Simulation summary

1. three-step thermal Ni ALD (Ni(acac)2 → CH₃CH₂I → H₂) on Ni(111), doses: 10 Pa for 2 s then 100 Pa for 10 s then 100 Pa for 10 s, with 5 s purges, acac: acetylacetonate: a mean-field microkinetic model on optB88-vdW//rev-vdW-DF2 (worse than guessing on published processes) (remark: this model missed its lab check; the model has no sink for the precursor's carbon, so any that stays limits growth; no sign that the precursor is stable) upper temperature limit of the ALD window (scanned from 50 to 400 °C) 400 °C